First-principles data

With HSE06 (partly with r2SCAN force constants) + T-matrix and Boltzmann transport, we obtain for the platinum interstitial (Pt_i) in β-Si3N4 (space group P63/m) (neutral, 1e20 defects/cm³, averaged over directions) (remark: the same calculation in r2SCAN missed its lab check; may not be converged in the phonon mesh; the change in the bonds probably reaches beyond the atoms calculated; this method makes the pure crystal's conductivity far too high) an additional thermal resistivity at 300 K of 4.9 m K/kW.